First-principles data

| Compound | Symmetry | System | Functional | Result |
|---|---|---|---|---|
| ScZr4N | C2/c | (20-1) surface | r2SCAN meta-GGA | work function φ 4.13 eV |
| rhombohedral GaAl3O6(11-26) surface | R-3 | - | r2SCAN meta-GGA | surface energy γ 1.77 J/m² |